Q: What does RPBE-D3//r2SCAN+rVV10 give for BuOH adsorbed on α-cristobalite SiO2(101) with 4.9 single silanols per nm² (coverage 0.61 per nm², intact) (remark: the same calculation in r2SCAN+rVV10 missed its lab check)?
A: The electronic adsorption energy ΔE_ads, exothermic negative is -0.85 eV.